DFT results

InGaZnO₄ quenched into the amorphous state at 270 K ps⁻¹, Ga atom (bonded to 4 O; 3.52 Å from the defect) at an O vacancy holding one H (charge -1; as H on metal; the missing O was bonded to 1 In, 1 Ga and 2 Zn; nearest metals Zn at 1.7 Å, Zn at 1.8 Å, Ga at 1.8 Å, In at 2.6 Å and Zn at 3.3 Å) | HSE06 on r2SCAN geometries (remark: such values missed their lab check; a learned potential made the glass; it may ionize in a larger cell; metals trap two of the electrons, and in HSE06 such forms are almost never as stable as charge +1) | ⁷¹Ga quadrupole coupling C_Q (eQV_zz/h) 14.2 MHz